With DFT (r2SCAN), we obtain for the La$_{2}$Pd$_{3}$Si (20-25) surface (R-3m, #166) a surface energy per unit area of 0.91 J/m².

Calculations on the ordered Mg$_{0.25}$Hg$_{0.25}$Zn$_{0.5}$Se (110) surface (I-42m, #121) with DFT (r2SCAN) yield a surface energy per unit area of 0.38 J/m².